Simulation summary

PET-OMat-S (machine-learned potential) run on Rh2NiCu [Cm], -0.75% uniaxial strain along [100] finished: strain energy Es = 0.407 meV per atom, axial stress under uniaxial loading (tensile positive) = -1.304 GPa
GFN1-xTB (tight binding) run on CoNi3Si8 [Pm-3m], -1.5% biaxial strain in the (111) plane finished: cell volume per atom = 14.4 Å3/atom